Pb2GeGa5 (P3m1) by PET-MAD-S 1.6 (machine-learned potential) => heat of formation 0.10 eV per atom
VHf2 (P-3m1), ε_biax = +2% in the (0001) plane, all other strains zero by DFT (PBE) => density of states within about 0.2 eV of the Fermi energy 1.048 states/eV per atom, strain-induced change in total energy 12.07 meV per atom, ⟨σ∥⟩ (tension positive) 4.832 GPa
Bi2VCr (P-3m1), ε_biax = +1.6% in the (0001) plane by DFT (PBEsol) => mean atomic volume 22.0 Å3/atom
Cd3HgS3Se (P3m1) by DFT (PBEsol) => hole effective mass (harmonic mean over directions) 0.137 m_e
GeSc2Se2Te2 (I-4m2) by DFT (r2SCAN) => mean atomic volume 26.2 Å3/atom
AlAsO4 (I-4), with the lattice vectors of AlPO4 by GW (G0W0 from PBE) => calculated energy gap 7.28 eV
ordered Ga0.25Sc0.75N (P-43m) by DFT (PBEsol) => mean atomic volume 13.5 Å3/atom
CoLi2GeO4 (P2/m), [010] axis strained uniaxially by +1% by DFT (PBEsol) => unit-cell parameter a 5.058 Å, lattice constant b 2.887 Å, lattice constant c 5.174 Å, density 4.910 g cm⁻³, ⟨dNN⟩ 1.979 Å, shortest Ge–neighbor distance in the first coordination shell 1.875 Å
ZrHfSiGe (Pm) by PET-OMAD-S (machine-learned potential) => mean atomic volume 17.6 Å3/atom
LaYO3 (P3m1), at 2.5 GPa by GW (G0W0 from PBE) => calculated energy gap 5.90 eV
Li6MnCl8 (Fm-3m) by PET-OMat-S (machine-learned potential) => heat of formation -1.83 eV per atom
SnPb2Hg (Cm) by vdW-DF2 => N(EF) 0.488 states/eV per atom, Fermi-surface average of vF 10.42 10⁵ m/s